Calculated properties

| Compound | Case | Theory | Remark | Mean energy change of the reaction on going from zero to this coverage [eV] | Coverage-averaged reaction energy, 1.1 nm⁻² → this coverage [eV] |
|---|---|---|---|---|---|
| hydroxylated bixbyite In₂O₃(111) with a bridging OH coverage of 3.4 per nm², in which 2.3 OH per nm² have been replaced by Cl | reaction OH(surface) + HCl(g) → Cl(surface) + H2O(g), 1.78 nm² cell | HSE06//r²SCAN+rVV10 | not checked against measurements | -0.90 | -0.76 |